Calculations on B2 MgSc (Pm-3m) (+2% uniaxial strain along [110]) with LDA yield a wavenumber of the lowest-lying optical phonon at the Brillouin zone centre (negative if imaginary) of 271.6 cm-1.
Calculations on CdZnGe$_{2}$O$_{6}$ (R3) with MACE-MPA-0 (machine-learned potential) yield a wavenumber of the lowest-lying optical phonon at the Brillouin zone centre (negative if imaginary) of 85.44 cm-1.
With SevenNet-l3i5 (machine-learned potential), we obtain for Zn$_{2}$SSe (P6$_{3}$mc) a wavenumber of the lowest-lying optical phonon at the Brillouin zone centre (negative if imaginary) of 41.65 cm-1.
Calculations on NiSi$_{2}$ (Fm$\bar{3}$m) (uniaxial strain ∥ [111]: +2%) with GFN1-xTB (tight binding) yield a wavenumber of the lowest-lying optical phonon at the Brillouin zone centre (negative if imaginary) of 160.6 cm-1.
With PET-OMAD-S+D3(BJ) (machine-learned potential), we obtain for NaVSeS (P$\bar{6}$m2) a wavenumber of the lowest-lying optical phonon at the Brillouin zone centre (negative if imaginary) of 57.30 cm-1.
With LDA, we obtain for a 2D sheet of Ge$_{2}$PBr (ε$_{biax}$ = -2% in plane) a wavenumber of the lowest-lying optical phonon at the Brillouin zone centre (negative if imaginary) of 41.91 cm-1.
Calculations on Ni2AsBr (P-4m2) with PBEsol yield a wavenumber of the lowest-lying optical phonon at the Brillouin zone centre (negative if imaginary) of 93.07 cm-1.
With MACE-MPA-0 (machine-learned potential), we obtain for Sr$_{3}$Rh$_{2}$O$_{7}$ (I4/mmm) a wavenumber of the lowest-lying optical phonon at the Brillouin zone centre (negative if imaginary) of -60.16 cm-1.